With LDA, we obtain for cubic YScIrZn (space group F-43m) an electronic density of states near the Fermi level (within about 0.2 eV) of 0.571 states/eV per atom and an average vF of 5.291 10⁵ m/s.
With LDA+SOC, we obtain for tetragonal SrCa2LaIr (space group P4/mmm) an electronic density of states near the Fermi level (within about 0.2 eV) of 0.764 states/eV per atom.
Calculations on Hf4PtCo (space group P4/mmm) with r²SCAN+SOC yield an electronic density of states near the Fermi level (within about 0.2 eV) of 0.656 states/eV per atom, a maximum site-projected spin moment of 1.401 μ_B and a magnitude of the largest atomic orbital magnetic moment of 0.063 μ_B.
Calculations on trigonal PbSi3 (space group P3m1) (in the SnSi3 lattice) with rSCAN yield an electronic density of states near the Fermi level (within about 0.2 eV) of 0.147 states/eV per atom.